- amorphous In-Ga-Zn-O (In:Ga:Zn = 3:2:1), O atom (bonded to 2 In and 2 Ga at 1.90 to 2.27 Å), melt-quench model no. 3, without defects: HSE06 on r²SCAN geometries (remark: such values missed their lab check; a learned potential made the glass; the sign means little, as η is near 1) quadrupole coupling C_Q of ¹⁷O 3.13 MHz
- rhombohedral barium titanium oxide, bismuth-for-barium substitution: DFT-HSE06 (remark: spin-orbit coupling matters here, and is left out; the host's gap is unsure) transition level above valence band (+1/0) 3.37 eV, transition level below conduction band (+1/0) 0.79 eV
- a-InZnO (In:Zn = 2:1), In atom (neighbours O at 2.18, 2.19, 2.20, 2.20 and 2.23 Å; H at 1.92 Å; nearest metal In at 3.03 Å; 1.92 Å from the defect) at an O vacancy holding one H (charge -1; as H on metal; the missing O was bonded to 3 In; nearest metals In at 1.7 Å, In at 1.9 Å, In at 2.2 Å, In at 3.3 Å and In at 3.7 Å): HSE06 on r²SCAN geometries (remark: such values missed their lab check, which had only other elements; a learned potential made the glass; it may ionize in a larger cell; metals trap two of the electrons, and in HSE06 such forms are almost never as stable as charge +1) quadrupole coupling C_Q of ¹¹⁵In 100 MHz, field-gradient asymmetry η 0.59
- hydroxylated (010) surface of β-Ga₂O₃ with OH densities of 5.8 nm⁻² (terminal) and 5.8 nm⁻² (bridging), adsorbed product of the step O-H* + Ti(OiPr)4 → O-Ti(OiPr)3* + iPrOH, adsorption density 0.73 nm⁻²: r²SCAN on r²SCAN+rVV10 geometries (remark: the product may have lower forms) shift of the vacuum level by the adsorbate (relative to the adsorbate-free surface) -0.73 eV
- niobium trialuminide (No. 139), vacancy-mediated migration of gold, Al-site substitutional–vacancy pair, vacancy also on the Al site: PBEsol on r²SCAN geometries (remark: not checked against measurements; activation energies built on it missed their lab check) migration barrier (within the (001) plane) 1.66 eV, upper bound on the migration barrier (in all three dimensions) 1.82 eV, top of the highest hop in which the guest moves (above the lowest guest-vacancy pair) 1.66 eV
- α-aluminum trifluoride (No. 167), calcium-for-aluminum substitution: DD-RSH-CAM (remark: the carriers may be the host's own; a charge may not be stable; a further charge may be stable; this method missed its lab check) highest stable charge 1 e
- bare Rh(111), band of the antisymmetric Mo-F stretch of F bonded to Mo and Rh (the higher in wavenumber of 2 such; one mode per cell) at the reacting site after the step MoF6 → MoF5* + F*, 1.0 nm² cell: DFT-PBEsol (remark: not checked against measurements; the product may have lower forms) infrared intensity (per cell, field normal to the surface) 0.0 km/mol
- zircon-type ZrSiO₄, boron-for-silicon substitution: DFT-r2SCAN distance from the B atom to its nearest neighbour, O (charge 0) 1.46 Å, displacement of the B atom from the lattice site (charge 0) 0.15 Å
- acac/Pt(111), 1.29 nm² cell, acac: acetylacetonate: RPBE//rev-vdW-DF2 (remark: not checked against measurements) mean formation energy per adsorbate (0.8 per nm², against CH4(g), H2O(g) and H2(g)) 7.25 eV, mean formation energy per adsorbate (1.6 per nm², against CH4(g), H2O(g) and H2(g)) 7.34 eV, mean formation energy per adsorbate (2.3 per nm², against CH4(g), H2O(g) and H2(g)) 7.44 eV, mean formation energy per adsorbate (3.1 per nm², against CH4(g), H2O(g) and H2(g)) 7.43 eV, mean formation energy per adsorbate (4.7 per nm², against CH4(g), H2O(g) and H2(g)) 7.89 eV
- defect complex of N_O and H near the interface of amorphous Al₂O₃ on amorphous InGaZnO₄, a-InGaZnO₄ side of interface 1, d = 0.2 Å: DFT-HSE06 (remark: one site in one model; the passivant doesn't stay bonded at the defect; its depth differs with its charge; this method missed its lab check) isotropic N-14 hyperfine coupling of the atom with the most spin (charge state +5) 44.5 MHz
- the gas-phase ligand exchange Hf(N(CH3)2)4 + AlI3 → Hf(N(CH3)2)3I + Al(N(CH3)2)I2: ωB97X-D3(BJ) reaction entropy at 298 K and 1 bar -8.6 J/(mol K), zero-point contribution to the reaction enthalpy 7.0 kJ/mol
- interstitial O near the interface of amorphous Al2O3 on β-Ga2O3(-201), 3.1 Å into the amorphous Al2O3 from interface 1, bonded to 2 Al + 1 O at charge +2, bonded to 3 Al at charge -2, Fermi level at the VBM of β-Ga2O3, against O2 molecules: HISS (remark: one site in one model; not checked against measurements) formation energy (charge 0) 1.28 eV, formation energy (charge -2) 8.43 eV
- anatase titania (No. 141), zinc-for-titanium substitution, net magnetization 1 μB (q = -1), 0 μB (q = -2): HISS (remark: one charge is never the lowest (negative U)) mass-weighted displacement ΔQ between the charge states (-1/-2) 2.76 amu^½ Å, largest displacement of an atom between the charge states (-1/-2) 0.24 Å
- rutile stannic oxide (No. 136), iron-for-tin substitution, global-minimum configuration found for each charge state: DFT-r2SCAN (remark: the supercell may bias an open shell's anisotropy; not checked against measurements) slope of the formation energy with tensile biaxial strain in the (001) plane (charge 0) 25 meV/%, slope of the formation energy with tensile strain under uniaxial stress along [100] (charge 0) 5 meV/%
- hydroxyl-terminated α-Al₂O₃(0001) (15.3 μ-OH/nm²), band of the O-H stretch of weakly hydrogen-bonded OH bonded to two Al (the higher in wavenumber of 2 such; 2 modes per cell) at the reacting site after the step Ru(chd)(CO)3 → Ru(chd)(CO)2* + CO (chd = 1,3-cyclohexadiene), A_cell = 1.4 nm²: DFT-PBEsol (remark: not checked against measurements; the product may have lower forms) infrared intensity (per cell, field normal to the surface) 63 km/mol
- WSe₂ (2H polytype, P63/mmc) containing 3.2×10²⁰ Re atoms per cm³ on 2% of its W lattice sites, bulk layered crystal, periodic neutral dopants, undoped r2SCAN+rVV10 lattice, site symmetry mm2, no SOC: LAK on r²SCAN+rVV10 geometries (remark: not checked against measurements; another form is close in energy, and other methods may prefer it) energy of the conduction valley at 0.25 of the way from K to H relative to the band edge (undoped host) 0.260 eV, change on doping in the energy of the conduction valley at 0.25 of the way from K to H relative to the band edge -0.021 eV, depth of the valence valley at K below the valence band edge (undoped host) 0.223 eV, change on doping in the depth of the valence valley at K below the valence band edge -0.008 eV
- a-InGaO (In:Ga = 1:5), O atom (neighbours Ga at 1.79 Å (which has 4 O), In at 2.00 Å (4 O); 2.5 Å from the defect) at an O vacancy (charge +2; the missing O was bonded to 4 Ga; nearest metals Ga at 2.2 Å, Ga at 2.3 Å, Ga at 3.1 Å, Ga at 3.1 Å and Ga at 3.1 Å): r²SCAN with a full core hole (remark: such values missed their lab check; a learned potential made the glass; includes a lasting rearrangement of the glass) shift of the onset of the O K-edge absorption (relative to the same atom without the defect) -2.02 eV, shift of the centroid of the O K-edge absorption (relative to the same atom without the defect) -0.29 eV
- aqueous [Ag(SO4)2]³⁻, linear, singlet, ligand bound by 2 sulfuryl O; ligand, in any protonation state: sulfate: ωB97M-V/SMD//B3LYP-D4 with no outer waters intrinsic atomic orbital charge on Ag 0.69 e, mean intrinsic atomic orbital charge per SO4 ligand -1.85 e
- a-SiO₂ terminated by OSi(CH3)3 (2.1 nm⁻²) and OH (2.1 nm⁻²), O atom (in C2HF3O2; bonded to C, and to Si of the surface) of reacted CF3COOH (turned into C3H4F3O2 (with CH3 from the slab, on Si)), adsorption density 0.69 nm⁻²: PBEsol ΔSCF on r²SCAN+rVV10 geometries (remark: its lab check passed, but had no case like this; one small patch, and a learned potential made the glass; the surface is metastable, as it has a lower form; other products may be lower) core-level O 1s binding energy (from the vacuum level of the adsorbate-free surface, calibrated to one measured line) 537.09 eV, core-level O 1s binding-energy shift (relative to the substrate's own line) -0.46 eV
- hydroxylated monoclinic HfO2(001), with 7.6 bridging OH per nm², reaction O-AlMeCl* + H2O → O-AlCl(OH)* + CH4 (co-reactant's ligand exchange; following O-H* + AlMe2Cl → O-AlMeCl* + CH4; the grafted Al is bonded to two O and one OH of the surface), 1.06 nm² cell: r²SCAN+rVV10 highest occupied level of the slab (before the step, relative to vacuum) -6.81 eV, lowest unoccupied level of the slab (before the step, relative to vacuum) -2.73 eV, highest occupied level of the slab (after the step, with any gaseous product gone, relative to vacuum) -7.22 eV, lowest unoccupied level of the slab (after the step, with any gaseous product gone, relative to vacuum) -2.69 eV
- hydroxylated monoclinic ZrO₂(1̄11) surface (4.5 bridging OH/nm²), Ta atom (bonded to 5 Cl, and to O of the surface) of intact adsorbed TaCl5, adsorption density 0.75 nm⁻²: r²SCAN+rVV10 (remark: a bond of the surface opens) shortest bond length Ta-Cl 2.34 Å, longest bond length Ta-Cl 2.53 Å, bond length Ta-O (to the surface) 1.83 Å, height above the adsorbate-free surface's top heavy atom 1.7 Å
- Mo(110) with 0.5 ML O in threefold hollows, (2×1), one impact of a neutral 25 eV Ar atom, normal incidence, aimed at a point 0.1 Å from the middle of the widest gap between the top atoms, trajectory passing 1.57 Å from a Mo atom 0.1 Å below the top and 1.60 Å from a Mo atom 0.1 Å below the top, slab at 0 K, depth measured down from the host's highest atom, negative above it: r²SCAN molecular dynamics (remark: one trajectory, not a mean) distance from the projectile to its nearest atom (at 35.7 fs) 1.81 Å, distance from the projectile to its nearest atom (at 68 fs) 2.46 Å, distance from the projectile to its nearest atom (at 119 fs) 2.77 Å, distance from the projectile to its nearest atom (at 137 fs) 2.94 Å, distance from the projectile to its nearest atom (at 155 fs) 3.19 Å, distance from the projectile to its nearest atom (at 191 fs) 3.83 Å
- rutile GeO2 (P42/mnm) with F on 2.08% of the O sites (1.5×10²¹ cm⁻³), periodic array of neutral dopants, at the undoped r2SCAN lattice: DFT-r2SCAN (remark: not checked against measurements) mean linear lattice strain if the cell were freed 0.442 %, lattice strain along c if the cell were freed 0.519 %, lattice strain perpendicular to c if the cell were freed 0.404 %, linear lattice strain per dopant density 2.96 Å³, calculated change in the band gap from the dopants' lattice strain alone -0.187 eV
- aluminium nitride, osmium-for-aluminum substitution, charge 0, spin 1/2, about Cs symmetry, nucleus: Al with 4 N at 1.88 to 1.91 Å, 3.25 Å from the atom with the most spin: DFT-HSE06 (remark: the isotropic part lacks core polarization) isotropic ²⁷Al hyperfine coupling a 11.2 MHz, axial ²⁷Al hyperfine coupling b (A∥ = a + 2b) 0.72 MHz